Simulation summary

ordered Ga$_{0.5}$Al$_{0.5}$As(100) in Pmn2$_1$, No. 31, 8.0 Å film
functional: SCAN
ionization potential: 5.4 eV

ZrHf$_2$S$_6$ in C2/m, No. 12, ultrathin sheet, 2 layers
functional: LDA
ionization potential: 6.5 eV

ordered In$_{0.5}$Al$_{0.5}$N(11$\bar{2}$0) in P3m1, No. 156, 8.3 Å film
functional: PBE+D3(BJ)
ionization potential: 5.3 eV

In$_5$N$_4$As(100) in Imm2, No. 44, 5.5 Å film
functional: GGA-PBE
ionization potential: 4.9 eV

SnPbSeTe(11$\bar{2}$0) in R3m, No. 160, 8.8 Å film
functional: GGA-PBE
ionization potential: 4.5 eV

zinc blende GaN(110) in F$\bar{4}$3m, No. 216, 6.4 Å film
functional: WC
ionization potential: 5.9 eV
experiment: GaN (P63mc): ionisation energy = 7.5 eV (p-type; sum of electron affinity and band gap)

AlGaS$_3$(001) in C2/m, No. 12, 6.8 Å film
functional: PBE+D3
ionization potential: 6.6 eV

InAs, thin (110)-oriented layer, about 9 Å thick
functional: PBE+D3(BJ)
ionization potential: 4.9 eV

ordered InP$_{0.2}$As$_{0.8}$(11$\bar{2}$0) in R3m, No. 160, 6.4 Å film
functional: WC
ionization potential: 5.0 eV

ordered WS$_{1.5}$Te$_{0.5}$ in Pmn2$_1$, No. 31, ultrathin sheet, 2 layers
functional: HSE06@PBE
remark: doubtful
ionization potential: 4.1 eV

alpha-quartz SiO$_2$(10$\bar{1}$0) in P3$_1$21, No. 152, 15.9 Å film
functional: r²SCAN
ionization potential: 7.6 eV
experiment: SiO2 (amorphous): ionisation energy = 9.4 eV

BiSb$_3$Se$_2$Te$_4$ in Cm, No. 8, ultrathin sheet, 1 layer
functional: LDA
ionization potential: 5.3 eV